According to r2SCAN, RbHgF [P4/nmm, tetragonal] has a crystal density of 6.350 g/cm3, a mean nearest-neighbour (NN) spacing of 2.838 Å, a cell parameter a of 3.922 Å, a c-axis lattice parameter of 10.37 Å and a mean bond length between the Rb site and its 5 nearest neighbours of 2.774 Å. According to r2SCAN, Ir2CuMg [Cmm2, orthorhombic] has a crystal density of 13.66 g/cm3, a mean nearest-neighbour (NN) spacing of 2.675 Å and a mean nearest-neighbour (NN) distance of magnesium for a coordination number of 12 of 2.774 Å.